Formula, System, Method, Remark, Quadrupole coupling C_Q of ⁷¹Ga [MHz]
a-In-Ga-O (cation ratio In:Ga = 1:5), "Ga atom (bonded to 4 O; to 5 O without the defect; 2.34 Å from the defect) at an O vacancy holding two H (charge +2; as one H on metal and a hydroxyl; the missing O was bonded to 1 In and 3 Ga; nearest metals Ga at 1.9 Å, Ga at 2.2 Å, Ga at 2.3 Å, In at 2.5 Å and Ga at 3.6 Å)", LAK on r²SCAN geometries, "such values missed their lab check; a learned potential made the glass; the sign means little, as η is near 1", 20.3